Computed values

Within DFT-r2SCAN, a Ga atom (bonded to 5 O; to 4 O without the defect; 3.57 Å from the defect) at interstitial H (charge -1; as a hydroxyl; nearest metals Zn at 2.4 Å, Ga at 2.4 Å, Ga at 2.8 Å, Ga at 3.4 Å and Ga at 3.6 Å) in InGaZnO<sub>4</sub> quenched into the amorphous state at 270 K ps⁻¹ (remark: such values missed their lab check; a learned potential made the glass; metals trap two of the electrons, and in HSE06 such forms are almost never as stable as charge +1; includes a lasting rearrangement of the glass) is found to have a ⁷¹Ga quadrupole coupling C_Q (eQV_zz/h) of -25.1 MHz and an EFG asymmetry parameter η of 0.16.